First-principles data

At the DFT (r2SCAN) level, Hf2ZrNbO8 (C2/m, monoclinic) shows an average Nb-site bond length (6 nearest neighbors) of 2.051 angstrom.
At the DFT (r2SCAN) level, RbNbCl6 (C2/m, monoclinic) shows an average Nb-site bond length (6 nearest neighbors) of 2.363 angstrom.
According to hybrid DFT (HSE06), RbNbP2O8 (C2/m, monoclinic) has an average Nb-site bond length (6 nearest neighbors) of 1.948 angstrom.